AgCu5 (P4/mmm) was studied in HISS, where its volume equals 13 Å³/atom.

hexagonal CoPd5 (P-62m, No. 189) was studied in HSE03, where its volume equals 15 Å³/atom.